Ti2Sn3C5 (space group No. 156)
functional: DFT-PBEsol
remark: doubtful
κ_L along the c axis at 300 K: 21.64 W/mK

Lu3Sb2S (space group No. 164)
functional: r2SCAN+SOC
average volume per atom: 24.9 Å³/atom

InAuNiSn (space group No. 156)
functional: DFT-HSE06
remark: without LO-TO splitting
top zone-centre optical mode: 229 cm^-1

YZrTi2P2 (space group No. 107)
functional: PET-OMat-S (machine-learned potential)
lowest Γ-point phonon frequency excluding acoustic modes (imaginary reported as negative): 140.9 cm^-1

PdNiIn (space group No. 129)
functional: DFT-HSE06
lowest Γ-point phonon frequency excluding acoustic modes (imaginary reported as negative): 61.19 cm^-1

NiCu4 (space group No. 87), biaxially strained by -1.2% in the (001) plane
functional: DFT-r2SCAN
lowest Γ-point phonon frequency excluding acoustic modes (imaginary reported as negative): 171.7 cm^-1

PbSe2 (lead diselenide) (space group No. 227)
functional: DFT-PBEsol
electronic density of states near the Fermi level (within about 0.4 eV): 0.735 states/eV per atom
highest Gamma-point phonon wavenumber of the calculated cell: 140.9 cm^-1

ordered Ga0.75Al0.25P0.5As0.5 (space group No. 156), uniaxial [1-100] strain of +2.4%, laterally clamped
functional: DFT-HSE06
calculated smallest direct gap: 1.607 eV

BaSc3Al8 (space group No. 156)
functional: DFT-PBEsol
lowest Γ-point phonon frequency excluding acoustic modes (imaginary reported as negative): 105.7 cm^-1
phonon-induced electrical resistivity parallel to the basal plane at 300 K: 55.66 μΩ-cm
phonon resistivity ρ_ph parallel to c at T = 300 K: 42.36 μΩ-cm
e-ph coupling constant: 0.492
electronic mean free path ℓ at 300 K: 3.975 nm

ordered Ga0.4Al0.6P (space group No. 160), pressure: 2 GPa
functional: DFT-r2SCAN
lowest Γ-point phonon frequency excluding acoustic modes (imaginary reported as negative): 68.10 cm^-1
direction-averaged optical dielectric constant: 8.051
n_avg (long-wavelength limit, mean over directions): 2.837
extraordinary minus ordinary refractive index: -0.017

LaIrGa3 (space group No. 107)
functional: vdW-DF-C09
average volume per atom: 19.7 Å³/atom

Li7TaO6 (space group No. 146), uniaxial [0001] strain of +2.4%, laterally clamped
functional: DFT-HSE06
calculated VBM–CBM gap: 6.06 eV

Fe2NiB2 (space group No. 10)
functional: DFT-HSE06
net magnetic moment μ: 1.24 μB per atom

Cs3TeO4F (space group No. 215), biaxially strained by -1.5% in the (111) plane
functional: DFT-r2SCAN
ΔE vs. the undeformed cell: 1.645 meV/atom
⟨σ_∥⟩ (tension positive): -0.685 GPa

Mg3Hf2 (space group No. 166)
functional: DFT-r2SCAN
formation energy from the elements: 0.03 eV atom⁻¹

TiNiB4 (space group No. 65)
functional: DFT-r2SCAN
formation energy from the elements: -0.48 eV atom⁻¹